Crystal & Space group & Case & Theory & Remark & Result \\
\hline
Au$_2$S & Pn$\bar{3}$m & n-type carriers & HSE06+SOC & - & thermopower at 900 K for a doping level of 1e+21 cm⁻³ -97 μV K⁻¹ \\
ScMn$_2$O$_6$ & P$\bar{3}$1m & - & HSE & - & maximum absolute local magnetic moment on Mn (atomic-sphere integration) 2.70 μB; maximum absolute local magnetic moment on O (atomic-sphere integration) 0.38 μB \\
Y3MnFe8 & R3m & - & r2SCAN+SOC & - & magnetocrystalline anisotropy constant -0.0064 MJ/m³; MAE -0.0008 meV per magnetic atom \\
AgYSr & I4mm & - & r²SCAN & - & plasma energy 2.80 eV; Fermi-surface rms average of v$_F$ 3.78 ×10⁵ m/s; ρ·λ 26.2 ×10⁻¹⁶ Ω m²; plasma frequency along the direction where it is lowest 2.00 eV; largest principal plasma frequency 3.12 eV; ρ × λ (best axis) 22.1 ×10⁻¹⁶ Ω m² \\
amorphous germanium-tellurium (15 at.% Ge and 85 at.% Te) & - & - & r2SCAN with HSE06's shift & a learned potential made the glass; this method failed a lab check: Tauc gap, between like materials & computed Tauc optical gap 0.645 eV \\
GaIn$_4$IrLa & P4/mmm & 193Ir Mössbauer parameters & r²SCAN & - & ΔE$_Q$(Ir) 0.25 mm/s; iridium electric field gradient (V$_{zz}$) 1.65 ×10²¹ V/m²; EFG asymmetry parameter η at the Ir site 0.00 \\
amorphous ZnSnO3 & - & interstitial Co, mean over sites, Fermi level at the valence band's top, against fcc Co & r²SCAN & the same calculation in HSE06 failed its lab check; a learned potential made the glass & E$_f$ (q = +4) -2.66 eV; E$_f$ (q = +3) -3.01 eV; E$_f$ (q = +2) -2.46 eV \\
Zr2IrZn6 & P-3m1 & - & r²SCAN & - & iridium electric field gradient (V$_{zz}$) 3.31 ×10²¹ V/m²; EFG asymmetry parameter η at the Ir site 0.00 \\
MnCaN$_3$ & Cmcm & - & r2SCAN+SOC & - & m$_{orb}$(Mn) for M ∥ b -0.004 μB \\
a-Si$_2$N$_2$O & - & Ba atom occupying a Si site (Ba$_{Si}$) & HSE & this method missed its lab check in oxides; a learned potential made the glass; only 3 of 6 sites gave a value & SD of vertical charge transition level from E$_{VBM}$ across defect sites (q: -1 → -2) 0.42 eV \\
HgBiRbF$_6$ & P312 & - & r²SCAN & - & mercury electric field gradient (V$_{zz}$) 10.5 ×10²¹ V/m²; EFG asymmetry parameter η at the Hg site 0.00; absolute value of the nuclear quadrupole coupling constant of mercury 98.0 MHz; highest Hg NQR frequency 49.0 MHz \\
tetragonal ZrFeGe₂ (zirconium iron germanide) & P4/nmm, tetragonal & - & r²SCAN & - & Néel temperature 672 K; spin-wave bandwidth 693 meV \\